Computed values

In7NAs3P3 in R3m
functional: MACE-MPA-0 (machine-learned potential)
Voigt–Reuss–Hill shear modulus: 23.70 GPa
E_VRH: 63.29 GPa
C11: 99.78 GPa
C12: 49.10 GPa
C13: 40.56 GPa
C33: 116.2 GPa

Pb2ZrTiO6 in P4/mmm
functional: evGW0@r2SCAN
calculated minimum direct band gap: 2.908 eV